Calculations on the uncharged aqueous species [Ni(C4H4O4)(H2O)5] (octahedral, triplet, ligand bound by 1 carboxyl O; ligand, in any protonation state: succinate) with B3LYP-D4/C-PCM with 12 explicit outer waters yield a mean bond length from Ni to the ligand's carboxyl O of 2.071 Å, a mean bond length from Ni to water of 2.101 Å, a number of hydrogen bonds donated to the outer waters of 6 and a number of hydrogen bonds accepted from the outer waters of 7.
With B3LYP-D4/C-PCM with 12 explicit outer waters, we obtain for [Ni(C6H12NO4)(H2O)2]+ in aqueous media (octahedral, triplet, ligand bound by 2 alcohol OH, 1 amine N and 1 carboxyl O, protonated at coordinated alcohol O ×2; ligand, in any protonation state: bicinate) a mean bond length from Ni to the ligand's carboxyl O of 2.061 Å, a mean bond length from Ni to the ligand's amine N of 2.105 Å, a mean bond length from Ni to the ligand's alcohol OH of 2.122 Å, a mean bond length from Ni to water of 2.097 Å, a number of hydrogen bonds donated to the outer waters of 6 and a number of hydrogen bonds accepted from the outer waters of 5.
With B3LYP-D4/C-PCM with 12 explicit outer waters, we obtain for [Ni(CHO2)(H2O)5]+ in aqueous media (octahedral, triplet, ligand bound by 1 carboxyl O; ligand, in any protonation state: formate) a mean bond length from Ni to the ligand's carboxyl O of 2.101 Å, a mean bond length from Ni to water of 2.098 Å, a number of hydrogen bonds donated to the outer waters of 9 and a number of hydrogen bonds accepted from the outer waters of 4.
Calculations on the uncharged aqueous species [Ni(C4H4O6)(H2O)5] (octahedral, triplet, ligand bound by 1 carboxyl O, protonated at alcohol O ×2; ligand, in any protonation state: L-tartrate) with B3LYP-D4/C-PCM with 12 explicit outer waters yield a mean bond length from Ni to the ligand's carboxyl O of 2.070 Å, a mean bond length from Ni to water of 2.097 Å, a number of hydrogen bonds donated to the outer waters of 7 and a number of hydrogen bonds accepted from the outer waters of 5.
Calculations on the uncharged aqueous species [Ni(C4H2O4)(H2O)5] (octahedral, triplet, ligand bound by 1 carboxyl O; ligand, in any protonation state: maleate) with B3LYP-D4/C-PCM with 12 explicit outer waters yield a mean bond length from Ni to the ligand's carboxyl O of 2.059 Å, a mean bond length from Ni to water of 2.105 Å, a number of hydrogen bonds donated to the outer waters of 7 and a number of hydrogen bonds accepted from the outer waters of 9.